Formula  System  Theory  Remark  Result
bare TiN(100) surface  butanoic acid adsorbed, 1.16 nm² surface unit cell, gas-phase pressure of 10 Pa  transition-state theory on optB88-vdW//r2SCAN+rVV10  not checked against measurements  log10 of the equilibrium fractional coverage by the intact molecule at 250 °C, ignoring reactions -1.8
clean Cu(111)  TaCl5 adsorbed on a full inhibitor layer of aniline (bound by aniline → C6H6N* + ½ H2; 5.4 per nm²), 1.48 nm² surface unit cell, gas-phase pressure of 10 Pa  transition-state theory on optB88-vdW//r2SCAN+rVV10  not checked against measurements; with estimated vibrations  log10 of the equilibrium fractional coverage by the intact molecule at 400 °C, ignoring reactions -9.8